HSE06 hybrid DFT predicts that monoclinic ordered Sn0.5Ge0.25Si0.25 (P21/m) has a lattice parameter a of 7.415 Å, a unit cell dimension b of 4.289 Å, a lattice parameter c of 7.417 Å, a density of 5.047 g cm⁻³, an average nearest-neighbor distance of 2.504 Å and a β (conventional cell) of 109.4 deg.

BEEF-vdW gives the (100) surface of CoPt5 (Cmmm) (7.7 Å film) a net magnetic moment μ of 0.6 μ_B/atom.

GGA-PBEsol predicts that V substituting for Al in B2 PdAl (Pm-3m) (1 in 16) has a density of states within about 0.4 eV of the Fermi energy of 0.419 states/eV per atom, a spin polarization P close to the Fermi level of 16.52 %, a net spin magnetization integrated over the cell of 3.038 Bohr magnetons and a largest single-site spin moment (m_max) of 2.185 Bohr magnetons.

PET-OMat-S (machine-learned potential) predicts that a (101)-oriented tetragonal Mg2Zr2Zn surface (I4/mmm) (t_film = 9.3 Å) has a specific surface energy of 1.4 J/m2.